Simulation summary

compound  space group  theory  result
Co$_{15}$Mn$_{2}$Y$_{2}$  No. 166  r²SCAN  density ρ 7.97 g/cc; formation energy with respect to competing phases 2 meV per atom; energy of cohesion 4.59 eV/atom; DOS at E$_{F}$ 0.57 per eV per atom
Co3IrGa4  Im-3m  GGA-PBEsol  density ρ 11.04 g/cc; formation energy with respect to competing phases 42 meV per atom; DOS at E$_{F}$ 0.45 per eV per atom